{"formula": "tetragonal CuZnS2", "sg": "P-4m2, tetragonal", "xc": "r2SCAN", "ρ_calc [g/cm^3]": 4.359, "average nearest-neighbor distance [Å]": 2.274, "a [Å]": 3.693, "cell length c [Å]": 5.392, "average Cu-site bond length (4 nearest neighbors) [Å]": 2.262}
{"formula": "hexagonal WMoS4", "sg": "P-6m2, hexagonal", "xc": "PBE+D3(BJ)", "ρ_calc [g/cm^3]": 6.517, "average nearest-neighbor distance [Å]": 2.403, "a [Å]": 3.151, "cell length c [Å]": 12.09, "average W-site bond length (6 nearest neighbors) [Å]": 2.407}
{"formula": "rhombohedral BaAl2TiO6", "sg": "R32, rhombohedral", "xc": "PBE", "ρ_calc [g/cm^3]": 4.976, "average nearest-neighbor distance [Å]": 1.935, "a [Å]": 5.348, "cell length c [Å]": 13.55, "average Ti-site bond length (3 nearest neighbors) [Å]": 1.907}
{"formula": "trigonal YScGaN3", "sg": "P3m1, trigonal", "xc": "PBEsol", "ρ_calc [g/cm^3]": 5.860, "average nearest-neighbor distance [Å]": 2.239, "a [Å]": 3.233, "cell length c [Å]": 7.690, "average Ga-site bond length (6 nearest neighbors) [Å]": 2.200}